compound; space group; case; method; remark; result
NaIn2I3; Immm; (010) plane strained biaxially by -4.5%; r²SCAN; -; "longest distance from Na to its first shell of neighbours 3.471 Å; strain normal to the (010) plane 1.331 %"
Hg3STe2; Imm2; -; PBEsol; -; bulk modulus 47 GPa
Mg2Zn5O7; R3m; -; PBEsol; -; bulk modulus 137 GPa
Cd4S2SeTe; I-42m; -; M06-SX; -; "calculated smallest direct gap 1.586 eV; hole mass (harmonic mean over directions) 0.287 m_e"
Ta2Zr2GeSi; P4mm; -; PBEsol; -; formation energy -0.3 eV/atom
HgZn3Se2Te2; P3m1; -; PBEsol; without LO-TO splitting; highest zone-center phonon frequency 214 cm-1
Cd2Hg2ZnS5; Cm; -; Stillinger-Weber (force field); -; "shear modulus (Hill average) 28.61 GPa; Young's modulus (Hill average) 74.94 GPa; Poisson's ratio (Hill average) 0.310; longitudinal speed of sound in a polycrystal 4.184 km/s; transverse speed of sound in a polycrystal 2.197 km/s; elastic Debye temperature 254.1 K"
Li3CoO4; Cmmm; on the lattice of Li3IrO4; OFR2; -; calculated band gap 0.2 eV
MgCd3Te4; P3m1; +1% uniaxial strain along [1-100]; HSE06; -; "calculated smallest direct gap 1.795 eV; energy relative to the unstrained cell 0.431 meV/atom; uniaxial stress, positive in tension 0.398 GPa"
SnGe4Si; Imm2; under 4.5 GPa pressure; HSE06; -; lowest optical phonon at the zone centre (negative if imaginary) 61.38 cm⁻¹
LaBiIn2O6; Imm2; -; r²SCAN; -; formation energy -2.1 eV/atom
KRbAl2S4; Pm; -; TASK; -; calculated band gap 5.9 eV
Co3Ga2Al; P4/mmm; -; PET-OMat-S (machine-learned potential); without LO-TO splitting; highest zone-center phonon frequency 348 cm-1
V6PtNi; Pm-3; -; PET-OMat-S (machine-learned potential); -; "shear modulus (Hill average) 88.93 GPa; Young's modulus (Hill average) 232.3 GPa; elastic constant C11 374.5 GPa; elastic constant C12 111.8 GPa; elastic constant C44 68.19 GPa; Poisson's ratio (Hill average) 0.306"
InZn2; I4/mmm; -; HSEsol; -; density of states within about 0.2 eV of the Fermi level 0.265 states/eV per atom
TaNb5Mo4Rh2; I4/mmm; -; PBEsol; -; "longitudinal speed of sound in a polycrystal 5.613 km/s; transverse speed of sound in a polycrystal 2.648 km/s; elastic Debye temperature 351.3 K"
Rb2ZnGeSe4; I-42m; -1% biaxial strain in the (100) plane; DD-RSH-CAM; -; calculated smallest direct gap 3.731 eV
HfPtPd2; P4/mmm; -; vdW-DF2; -; "elastic constant C13 109.7 GPa; elastic constant C33 215.4 GPa; elastic constant C44 69.39 GPa; Poisson's ratio (Hill average) 0.322; longitudinal speed of sound in a polycrystal 4.119 km/s; transverse speed of sound in a polycrystal 2.111 km/s"
In2ZrF6; P-3m1; (0001) plane strained biaxially by -1.2%; r²SCAN+rVV10; without LO-TO splitting; highest zone-center phonon frequency 573 cm-1
HfSn2Te6; P-3m1; (0001) plane strained biaxially by +1%; r²SCAN+D3(BJ); -; volume 32 Å³/atom
delafossite AgAlO2; R-3m; +1.5% biaxial strain in the (10-10) plane; LC-ωPBE; -; calculated smallest direct gap 9.093 eV
KCu3SSe; P3m1; -; PET-OMAD-S (machine-learned potential); -; lowest optical phonon at the zone centre (negative if imaginary) 58.98 cm⁻¹
Pb3Ge5; Amm2; -; r²SCAN; without LO-TO splitting; highest zone-center phonon frequency 229 cm-1
PdMg5; P-62m; -; BEEF-vdW; -; formation energy -0.2 eV/atom